Q: What does HISS give for interstitial O near the Al2O3–In0.5Ga0.5As(001) interface (As-terminated In0.5Ga0.5As) (3.1 Å into the In0.5Ga0.5As from interface 1, the upper As-terminated (001) face of In0.5Ga0.5As against Al2O3, bonded to 1 As + 1 Ga at charge 0, bonded to 1 Al + 1 Ga at charge -2) (remark: one site in one model; its depth differs with its charge; the same calculation in HSE06 missed its lab check)?
A: The defect transition level (0/-2) above EV of In0.5Ga0.5As is 0.83 eV.